Simulation summary

r2SCAN+rVV10 run on ThFeCo3Sn3Sb9 in R3 finished: theoretical density = 8.54 g/cm^3, energy relative to the most stable decomposition products = 71 meV/atom, crystal binding energy relative to isolated atoms = 3.83 eV per atom
r2SCAN run on hexagonal Re3W4CN2 in P-6m2 finished: theoretical density = 18.21 g/cm^3, energy relative to the most stable decomposition products = 36 meV/atom
r2SCAN+rVV10 run on LaYSbTe in R3m finished: theoretical density = 6.23 g/cm^3, energy relative to the most stable decomposition products = 13 meV/atom, crystal binding energy relative to isolated atoms = 5.08 eV per atom, electronic density of states at the Fermi level N(E_F) = 0.42 per eV per atom
r2SCAN+rVV10 run on K2SrTe in I4/mmm finished: theoretical density = 2.16 g/cm^3, energy relative to the most stable decomposition products = 56 meV/atom, crystal binding energy relative to isolated atoms = 2.54 eV per atom, electronic density of states at the Fermi level N(E_F) = 0.41 per eV per atom
r2SCAN+rVV10 run on orthorhombic aluminium sulphide (Al2S3) in Cmc21 finished: theoretical density = 2.30 g/cm^3, crystal binding energy relative to isolated atoms = 4.58 eV per atom; vs measured: Al2S3 (P61): cohesive energy 4.59 eV per atom (heats of formation); Al2S3 (γ, ordered-vacancy wurtzite type, trigonal): density 2.36 g/cm³
r2SCAN run on IrGaSi in Aea2 finished: theoretical density = 10.70 g/cm^3, energy relative to the most stable decomposition products = -2 meV/atom, crystal binding energy relative to isolated atoms = 5.46 eV per atom
r2SCAN+U run on orthorhombic HfMnRbF7 in Cmcm finished: theoretical density = 4.98 g/cm^3, energy relative to the most stable decomposition products = -14 meV/atom
r2SCAN+rVV10 run on orthorhombic Cu5Rb3Se5 in Cmcm finished: theoretical density = 4.23 g/cm^3, crystal binding energy relative to isolated atoms = 3.38 eV per atom, electronic density of states at the Fermi level N(E_F) = 0.241 per eV per atom
r2SCAN run on monoclinic Bi3Al2GaInAs in Cm finished: theoretical density = 6.30 g/cm^3, energy relative to the most stable decomposition products = 64 meV/atom, crystal binding energy relative to isolated atoms = 2.89 eV per atom, electronic density of states at the Fermi level N(E_F) = 0.00 per eV per atom
r2SCAN run on monoclinic Ta5HfN3 in Cm finished: theoretical density = 15.33 g/cm^3, energy relative to the most stable decomposition products = 10 meV/atom, crystal binding energy relative to isolated atoms = 7.83 eV per atom, electronic density of states at the Fermi level N(E_F) = 0.29 per eV per atom
r2SCAN+rVV10 run on tetragonal Al3AgSb2Te2 in P-4m2 finished: theoretical density = 4.80 g/cm^3, energy relative to the most stable decomposition products = 16 meV/atom, crystal binding energy relative to isolated atoms = 3.43 eV per atom
r2SCAN run on tetragonal Ti2AlCs2BO8 in I-42d finished: theoretical density = 3.57 g/cm^3, energy relative to the most stable decomposition products = 34 meV/atom, crystal binding energy relative to isolated atoms = 6.02 eV per atom